TASK predicts that Co6TiSi4 in P-6m2 (2 GPa) has a DOS within ~0.4 eV of EF of 0.647 states/eV per atom. DFT-PBEsol predicts that MnFe14Si in Cmmm (uniaxial strain ∥ [100]: +1.5%) has a DOS within ~0.4 eV of EF of 1.020 states/eV per atom, a spin polarisation in the vicinity of the Fermi level of 26.84 %, a largest on-site spin moment of 2.262 μB, a strain energy of 1.252 meV/atom and a longitudinal stress in uniaxial tension (+) or compression (−) of 2.460 GPa. DFT-PBEsol gives Mo3VS8 in P-6m2 (ε_biax = +1.5% in the (0001) plane, all other strains zero) a DOS within ~0.4 eV of EF of 0.171 states/eV per atom, a spin polarisation in the vicinity of the Fermi level of -18.50 % and a largest on-site spin moment of 0.635 μB. HISS predicts that IrRuNiSi3 in Pm has a DOS within ~0.4 eV of EF of 0.227 states/eV per atom. optB86b-vdW gives La5Nb2O12 in C2/m (remark: doubtful: the cell may not be fully relaxed) a DOS within ~0.4 eV of EF of 0.109 states/eV per atom. DFT-r2SCAN gives CsUTiTe5 in Pmma ((001) in-plane biaxial strain of +2.4%) a DOS within ~0.4 eV of EF of 0.523 states/eV per atom, a spin polarisation in the vicinity of the Fermi level of 45.39 %, a largest on-site spin moment of 2.270 μB and an average in-plane stress (tensile positive) of 1.070 GPa. DFT-PBEsol gives Ba4ZrTaRu2O12 in R-3m (+0.5% biaxial strain in the (0001) plane) (remark: doubtful: the average over energy may be far from the value at the Fermi level itself, and can even change the other way) a DOS within ~0.4 eV of EF of 0.294 states/eV per atom and a spin polarisation in the vicinity of the Fermi level of -63.30 %. r2SCAN+rVV10 predicts that Si2BiO3 in Cmcm has a DOS within ~0.4 eV of EF of 0.236 states/eV per atom. r2SCAN+D3(BJ) gives NbW3Se7Te in P3m1 a DOS within ~0.4 eV of EF of 0.259 states/eV per atom. GAM gives TiVPt2Se8 in P2/m a DOS within ~0.4 eV of EF of 0.506 states/eV per atom, a spin polarisation in the vicinity of the Fermi level of 35.77 % and a largest on-site spin moment of 1.660 μB. DFT-PBEsol predicts that V2NiRu7Si6 in Fmm2 ((001) in-plane biaxial strain of -1.5%) has a DOS within ~0.4 eV of EF of 0.569 states/eV per atom, a strain energy of 8.172 meV/atom and an average in-plane stress (tensile positive) of -6.915 GPa. DFT-PBEsol gives Nb4Pt2In5 in P2/m a DOS within ~0.4 eV of EF of 0.549 states/eV per atom. DFT-HSE06 predicts that InCuS in R-3m (remark: doubtful: the average over energy may be far from the value at the Fermi level itself, and can even change the other way) has a DOS within ~0.4 eV of EF of 0.091 states/eV per atom. GFN1-xTB (tight binding) gives NbMo3SSe7 in P3m1 ((0001) in-plane biaxial strain of -1.6%) a DOS within ~0.4 eV of EF of 0.307 states/eV per atom. DFT-HSE06 predicts that MoCoSi in Pnma has a DOS within ~0.4 eV of EF of 0.506 states/eV per atom. r2SCAN+rVV10 gives Ca3Fe2O4Cl2 in I4/mmm (in the unit cell of Sr3Fe2O4Cl2) a DOS within ~0.4 eV of EF of 0.178 states/eV per atom, a spin polarisation in the vicinity of the Fermi level of -57.85 % and a largest on-site spin moment of 3.451 μB.